Simulation summary

We ran HSE06 on Zr₆CN₄O [No. 5] and found that its density of states within about 0.4 eV of the Fermi level is 0.241 states/eV per atom and its energy of mixing from Zr6C5O and Zr6N5O in the C2/m structure is -28.80 meV/atom.
When a (11-20)-oriented surface of ordered Mg₀.₄Cd₀.₆S₀.₂Te₀.₈ [No. 160] (8.9-Å-thick slab) is calculated with LDA, the ionization potential is 5.70 eV.
We ran r2SCAN on Cu₁₂Al₃Sn [No. 187] and found that its formation energy is -0.12 eV per atom.
When LaPt₄Zn₂Al [No. 166] is calculated with vdW-DF3-opt2, the computed band gap is 0.00 eV.
We ran HSE06 on the (001) surface of ZrGa2Al3 [C2/c] (15.6 Å film) (remark: doubtful: it includes the strain energy of another functional's geometry) and found that its surface energy is 0.79 J/m².
We ran LDA on a V_Al (q = 0) center in AlBrI₂ [No. 8] (36-atom simulation cell) (remark: doubtful) and found that its net spin moment of the cell is 0.033 μB and its largest spin moment on one atom is 0.006 μB.
We ran PBEsol on MnFePt₆Ni [No. 42] and found that its density of states within about 0.4 eV of the Fermi level is 0.909 states/eV per atom, its spin polarisation near the Fermi level is 3.83 %, its largest spin moment on one atom is 3.390 μB and its energy of mixing from Mn2Pt6Ni and Fe2Pt6Ni in the Fmmm structure is 2.172 meV/atom.
When CuGa₂AsTe₂ [No. 119] is calculated with r2SCAN, the hole mass (harmonic mean over directions) is 0.112 m_e.
When a (11-20)-oriented surface of TlCdSbBr₆ [No. 149] (10.7-Å-thick slab) is calculated with r2SCAN, the ionization potential is 6.83 eV.
We ran LDA on TiNbSi [No. 189] (remark: doubtful: it includes the strain energy of another functional's geometry) and found that its formation energy is -0.71 eV per atom.
When the (100) surface of CdHg3ZnTe5 [Imm2] (4.5 Å film) is calculated with HSE06, the mean distance to the nearest neighbour is 2.708 Å, the distance between the film's outermost nuclei is 2.911 Å and the shortest distance between two atoms is 2.583 Å.
We ran HSE06 on a Ga_Zn center in ZnMn₂Te₄ [No. 141] (on 1 of 4 sublattice sites) and found that its substitution energy is -0.14 eV.